First-principles data

[HSE] Ba3Ca2Si2N6 (space group C2/c): calculated bandgap energy = 2.6 eV
[r²SCAN] In2O9Sr3U (space group P2_1/c, monoclinic): K_0 = 132 GPa
[r²SCAN] Al11AsN24Sc12(10-1) slab (space group Pm, monoclinic) (remark: may be polar): surface energy σ = 1.8 J/m²
[r²SCAN] AlMn3Nb2 (space group P6_3/mmc, hexagonal): shear modulus = 104 GPa, Young's modulus = 239 GPa
[r²SCAN] PRuS (space group P2_1/c, monoclinic): calculated bandgap energy = 1.4 eV
[the single-layer tool (HSE06, on r²SCAN+D4's structure)] β-arsenic telluride: HSE06 energy gap of a single layer in vacuum = 0.94 eV
[the study of a defect (r²SCAN, along one configuration coordinate)] Pb4TiO6 (space group Cc), Mn on Ti's site: defect emission linewidth (FWHM) at room temperature = 0.72 eV, Huang-Rhys factor of the defect = 22.8
[r²SCAN] B4Be3Li6O12 (space group P-1, triclinic) (remark: may include the filling of a band): Li extraction potential at the weakest-binding occupied site = 4.81 V, binding energy of the most weakly bound Li atom = 4.81 eV
[r²SCAN] BaF6Mg2(201) slab (space group Pnma, orthorhombic): surface energy σ = 0.6 J/m²
[r²SCAN+rVV10] calcium pyroniobate (space group Fd-3m, cubic): K_0 = 157 GPa
[r²SCAN] RbZnScSe3 (space group Cmcm): total magnetic moment per atom = 0.0 μB per atom
[r²SCAN] Fe9Mn3Rh(001) slab (space group P1, triclinic): surface energy σ = 2.6 J/m²